DFT results

a short-circuited W(110)/Hf₀.₅Zr₀.₅O₂(001)/W(110) capacitor with a polar Pca2_1 film (8 cation planes thick, ordered alloy, bcc W strained to fit the film, abrupt single-domain model, polarization counted from cubic fluorite, with 1/2 O added for each outermost cation at its top interface, polarized away from the top interface) was studied in r²SCAN+rVV10 (remark: not checked against measurements), where its internal electric field along the film normal (positive along the polarization) equals 2.2 MV/cm.
Within PBEsol on HSE06 geometries, Mg on the Zr site neighboring C on the O site in monoclinic ZrO₂ (P2₁/c, No. 14) (charge 0, spin 1, on the O site with 3 Zr at a mean 2.09 Å, about C1 symmetry, nucleus: Mg with 6 O at 2.00 to 2.34 Å and 1 C at 2.40 Å, part of the defect, 2.4 Å from the atom with the most spin) (remark: the sign means little, as η is near 1) is found to have a magnesium-25 quadrupole coupling constant eQV_zz/h of -3.45 MHz.
The etch step (*N)(*O)2Si(NH2) + HF(g) + NH3(g) → (*N)(*O)2SiF + NH3(g) + NH3(g) (HF replacing NH2, with NH3 as the proton's relay) on Si₂N₂O (amorphous, surface groups per nm²: 1.7 NH₂, 3.4 OH, 3.4 NH) (at the Si that starts bonded to O at 1.63, O at 1.64, N at 1.71 and N at 1.72 Å, whose 1.71 Å bond breaks, 1.18 nm² cell) was studied in RPBE//r²SCAN+rVV10 (remark: not checked against measurements; a proton is already shared or passed in the adsorbed state; one patch of a glass that a learned potential made; one site of one small amorphous model; other bonds change too; the surface is metastable, as it has a lower form), where its E_coads (both molecules before reaction, negative when bound) equals -0.79 eV.
Within rev-vdW-DF2//r²SCAN+rVV10, N-adsorbed Ru(101̄0) (θ = 17.4 N/nm², initially adsorbate-free surface) (0.92 nm² cell) (remark: a rebuilt layer, which a real surface needn't reach; r2SCAN+rVV10 missed its lab check on level shifts; r2SCAN+rVV10's magnetism here may be an artefact) is found to have a Φ of 5.54 eV and a modification-induced work function change, ΔΦ of 0.52 eV.
An O atom (bonded to 2 In and 2 Zn at 1.99 to 2.20 Å) in indium zinc oxide (amorphous, 1 In per 1 Zn) (defect-free, quenched sample 5) was studied in HSE06 on r²SCAN geometries (remark: such values missed their lab check; a learned potential made the glass), where its ¹⁷O QCC (C_Q) equals -3.58 MHz.
Within ωB97M-V/SMD//B3LYP-D4, the first transition state in the aqueous cleavage of the Si-O bond of Si(NH2)(OH)2-OSiH3 (a cluster model of silicon oxynitride) by HF with H3PO4 (3 further explicit waters, etchant at 1 mol/L, its parts already together, associative path; at this point: Si-F forms) is found to have a Wiberg index of the scissile Si–O bond to the leaving group of 0.76, a partial charge on the central Si from IAO population analysis of 1.93 e, a net atomic charge of the leaving O from IAO population analysis of -1.01 e and a Wiberg bond order (WBO) of the forming silicon–fluorine bond of 0.09.
Within ωB97X-D3(BJ), the product complex of the gas-phase silylation Mo(CH2CHCH2)Cp(CO)2 + SiH2Cl2 → Mo(SiHCl2)Cp(CO)2 + CH3CHCH2 (singlet) is found to have a r_Mo–C (bond cleaved in the reaction) of 2.31 Å, a Mayer bond order for the molybdenum–carbon bond that undergoes cleavage in the reaction of 1.32, a r_H–Si (bond cleaved in the reaction) of 5.25 Å, a Mayer bond order for the hydrogen–silicon bond that undergoes cleavage in the reaction of 0.00, a Mo–Si distance (bond formed in the reaction) of 2.49 Å and a bond order (Mayer) of the Mo–Si bond formed on going from reactants to products of 0.86.
Within rev-vdW-DF2, the surface reaction HI* + O* → OH* + I* on the Al-terminated NiAl(100) surface (remark: not checked against measurements) is found to have a ΔE_rxn (species adsorbed separately) of -1.99 eV.
SiH₃CH₃* dissociation into SiH₂CH₃* and H* on Si-terminated NiSi₂(111) with 15.6 preadsorbed Ni atoms per nm² (1.15 nm² cell) was studied in rev-vdW-DF2, where its d(Si–H) at the transition state for the bond being cleaved equals 2.11 Å, its magnitude of the imaginary frequency at the transition state in the rigid-slab approximation equals 121 cm^-1, its Q_ads^TS (Bader, net) equals 0.04 e and its ΔE_ZPE‡ for the forward reaction equals -0.03 eV.
Within optB88-vdW//rev-vdW-DF2, chlorine-assisted abstraction CH₃CH₂OH* + Cl* → CH₃CH₂O* + HCl* on Mo(110) precovered with 8.0 Cl per nm² (1.12 nm² cell) (remark: the same calculation in rev-vdW-DF2 missed its lab check on clean surfaces' barriers; the barrier may be too high, as the path starts above the reactants' lowest state; the layer rearranges into a higher form than its reference, and a lower one may exist; it binds differently on the clean surface) is found to have an ETS(covered) − ETS(clean), both relative to the gas phase of 1.51 eV.
Within ωB97M-V//ωB97X-D3(BJ), gaseous Fe(CO)3(NCMe) (name: (acetonitrile)tricarbonyliron) (remark: spin-contaminated) is found to have an E_anion(relaxed) − E_anion(vertical attachment) for an anion that rearranges of -1.29 eV.
Within r²SCAN-D4//ωB97X-D3(BJ), the gas-phase dissociative ionization e⁻ + CoCp(vtms) → CoCp⁺ + SiMe3(vinyl) + 2 e⁻ (vtms: vinyltrimethylsilane) (remark: not checked against measurements) is found to have a 0 K thermochemical threshold energy of 9.07 eV.
The reaction S(g) → S(surface) on initially bare Ir(100), after adsorbing 10.2 S per nm² (1.18 nm² cell) was studied in r²SCAN+rVV10 (remark: this method missed its lab check), where its avg. reaction energy, zero to current coverage equals -5.04 eV.
Within rev-vdW-DF2, an ordered monolayer of the thiol C10H5F17S (R-SH → RS* + ½ H2, R = 1H,1H,2H,2H-perfluorodecyl) on bare Nb(110) substrate (3.26 molecules per nm², 1 per cell) (remark: this kind of calculation missed its lab check; such tilts were far too large) is found to have an off-normal tilt of the molecular chains of 38 °.
Within RPBE on rescaled r²SCAN geometries, a suspended (010)-oriented film, 0.2 nm in thickness, of Ru2 Si1 (Pnma, No. 62) (1 atomic layer) (remark: not checked against measurements) is found to have a formation energy per atom relative to the parent bulk crystal at 0 K of 1.761 eV atom⁻¹ and an energy relative to bulk, normalised to the nominal surface area (T = 0 K) of 2.13 J/m2.
Within r²SCAN molecular dynamics, the recoil ejection of H from the surface of H-terminated Si(110) (one H per surface Si) after addition of 3.2 HCl per nm² (kick along the outward normal to the H atom, which has 1 H-Si bond to the surface and lies 0.97 Å below the highest atom, 1.25 nm² cell at 0 K) (remark: not checked against measurements) is found to have an outward kinetic energy of the emitted hydrogen atom far from the surface, estimated for a recoil of 4.168 eV of 0.12 eV and an outward kinetic energy of the emitted hydrogen atom far from the surface, estimated for a recoil of 5.515 eV of 1.59 eV.
F grain-boundary diffusion in fcc Rh along the Σ5 (210)[001] symmetric tilt boundary was studied in DFT-PBEsol (remark: the same calculation in r2SCAN missed its lab check), where its ΔE_sub of F relative to the most stable F state there equals 0.02 eV and its energy of F in the interstitial position above its ground-state configuration there equals 0.00 eV.
initially bare Pd(111), after adsorbing 1.3 O per nm² (0.79 nm² cell) was studied in r²SCAN+rVV10 (remark: its electronic state is in doubt; r2SCAN+rVV10's magnetism here may be an artefact), where its mean Bader charge before modification of surface Pd bonded to 1 O of the added atoms equals -0.04 e, its Q_Bader (mean, after modification) of surface Pd bonded to 1 added O equals 0.23 e, its avg. Pd-Pd back bond length, surface before modification, intact bonds, surface Pd with 1 added O equals 2.754 Å and its mean d(Pd–Pd) of intact back bonds, post-modification, surface Pd with 1 added O equals 2.787 Å.
(B, Y)-codoped AlN in the rocksalt structure (4.17% and 4.17% of cation sites, respectively) (stress-free, one quasi-random Al44B2Y2N48 cell) was studied in r²SCAN+rVV10 (remark: not checked against measurements), where its lattice constant a equals 4.092 Å.
Within DFT (r2SCAN), interstitial Li in wurtzite ZnO (P63mc) (charge +1, C3v symmetry) is found to have a ⟨d(Li–O)⟩ over 3 O neighbors of the defect Li of 1.926 Å and a net spin magnetic moment of 0 μ_B.
O on the P site neighboring Be on the In site in zinc-blende InP (F4̄3m, No. 216) (charge +2, Cs symmetry, local vibrational mode: the 7th highest of 8 found about its light atoms, in a phonon gap) was studied in DFT (r2SCAN) (remark: its lab check passed, but had no case like this), where its isotopic shift in harmonic frequency when the defect's ¹⁶O is replaced by ¹⁸O equals -1.6 cm^-1.
The band of the twist of CH2 bonded to two C (mixed with the bend of CH bonded to two C and Ir; wag of CH2 bonded to two C; 5 modes per cell) at the reacting site after the step O-H* + Ir(EtCp)(cod) → O-Ir(cod)* + EtCpH (cod = 1,5-cyclooctadiene) on α-cristobalite SiO₂(101) surface with 4.9 single silanol groups per nm² (1.6 nm² cell) was studied in rev-vdW-DF2 (remark: such values missed their lab check in r2SCAN+rVV10; the product may have lower forms), where its intensity-weighted harmonic frequency ΣI_iω_i/ΣI_i equals 1174 cm^-1.
Within DFT (r2SCAN), an In atom (bonded to 6 O; 3.29 Å from the defect) at interstitial H (charge -1; as H on metal; nearest metals In at 1.8 Å, Ga at 2.1 Å, In at 2.7 Å, In at 2.9 Å and In at 3.3 Å) in indium gallium oxide (amorphous, 3 In per 1 Ga) (remark: such values missed their lab check, which had only other elements; a learned potential made the glass; usually not the lowest form at this charge) is found to have a ¹¹⁵In C_Q of -185 MHz and a η (EFG) of 0.21.
A surface Al atom (bonded to 2 F and O, and to F of the adsorbate; level with the adsorbate-free surface's top heavy atom) beside reacted CF2 (split into CF (on Al and O) and F (on Al)) on amorphous Al2O3 with 7.2 F per nm² (coverage 0.90 per nm²) was studied in r²SCAN ΔSCF on r²SCAN+rVV10 geometries (remark: its lab check passed, but had no case like this; one small patch, and a learned potential made the glass; the surface is metastable, as it has a lower form; its calibration, in a metal, may not carry over; other products may be lower), where its Al 2p3/2 binding energy (referenced to the vacuum level of the adsorbate-free surface, calibrated to one measured line) equals 81.30 eV.
Within PBEsol on r²SCAN geometries, Ta migration by the vacancy mechanism in Nb2N (P-31m) (on Nb's site, paired with a vacancy of Nb) (remark: not checked against measurements) is found to have a solute–vacancy binding enthalpy at 0 K (positive when the pair is bound) of 0.03 eV.
A free-standing 1.3 nm thick (0001) film of TaN (P-6m2) (9 atomic layers, both faces Ta-terminated, with 6.7 Cl atoms/nm² adsorbed in an ordered layer on the top face, 300 K, current along [11-20]) was studied in PBEsol + non-self-consistent spin-orbit coupling on rescaled r²SCAN geometries (remark: not checked against measurements; a slightly lower magnetic state may exist; the adsorbed atoms are so close that they probably repel and overlap), where its ballistic conductance per unit width at E − EF = -0.2 eV equals 6.02 G₀/nm, its ballistic conductance per unit width at E − EF = -0.1 eV equals 5.36 G₀/nm, its ballistic conductance per unit width at E − EF = +0.1 eV equals 3.34 G₀/nm and its ballistic conductance per unit width at E − EF = +0.2 eV equals 3.03 G₀/nm.
Within PBE0-D3(BJ)/SMD//B3LYP-D4, the aqueous-phase hydrolysis of the Si-O linkage by H₃O⁺ in the Si(GeH₃)₃-OH cluster representing SiGe (3 further explicit waters, etchant at 1 mol/L, associative path) (remark: this method missed its lab check; in ωB97M-V/SMD it lies below a neighboring minimum, so is no barrier from that side; probably too high, as the hydronium must stay beside the bond) is found to have a G_rel of the Si–O bond-forming, H-transfer transition state TS1 (25 °C, zero at separated reactants) of 61.9 kJ/mol and a relative Gibbs energy of TS2 (Si-O cleavage and H transfer, 25 °C, separated reactants = 0) of 63.9 kJ/mol.
The C self-interstitial neighboring Mg on the Si site in 4H-SiC (4H polytype, charge -1, spin 1/2, on the quasi-cubic site of Si, about Cs symmetry, nucleus: C with 4 Si at 1.88 to 1.91 Å, 2.7 Å from the atom with the most spin, mean of 2 alike) was studied in r²SCAN on HSE06 geometries (remark: in a test radical the isotropic part was over 25% off the all-electron value), where its carbon-13 contact hyperfine coupling equals 56.1 MHz and its dipolar ¹³C hyperfine coupling constant T (A∥ = a_iso + 2T) equals 4.65 MHz.
Si3Ge (P-4m2) with Tl on 3.12% of the Ge sites (3.8×10²⁰ cm⁻³) (ordered alloy, periodic array of neutral dopants, at the undoped r2SCAN lattice, no spin-orbit coupling) was studied in DFT (r2SCAN) (remark: the same calculation in HSE06 missed its lab check), where its calculated change in the gap between the host-like VBM and CBM on doping equals -0.143 eV.
Within DFT-PBEsol, C at a vacancy of Pt near Pt on Si's site in Pt1 Si1 (Pnma, No. 62) (remark: the crystal distorts easily, so it may depend on the cell; may depend on the cell's size) is found to have a ΔV_rel, 192-site supercell of 2.9 Å3, a nearest defect atom–Si distance of 1.84 Å and a net atomic charge of the C defect atom from Bader analysis of -1.66 e.
Randomly distributed Al vacancies in Al1 Ni3 (Pm3̄m, No. 221) (12.0 per 100 lattice sites, or 48% of the Al sites, begun with parallel moments) was studied in DFT-PBEsol (remark: the lattice partly rebuilt itself on relaxing; a cell changed shape, which a film might not allow), where its minimum Al–Al nearest-neighbor distance equals 2.59 Å, its d_min(Al–Ni) equals 2.28 Å and its minimum Ni–Ni nearest-neighbor distance equals 2.24 Å.
Within hybrid DFT (HSE06), a regular Hf atom (as a self-trapping site) near the interface of HfO2/SiO2 on Si0.75Ge0.25(001) strained to Si (0.7 Å into the amorphous SiO2 from interface 2, the first interface of SiO2 with HfO2, at a site bonded to 5 O) (remark: one site in one model) is found to have a net spin polarization N↑ − N↓ in charge state -1 of 1 μ_B and a largest Hirshfeld atomic magnetic moment, on Hf, in charge state -1 of 0.74 μ_B.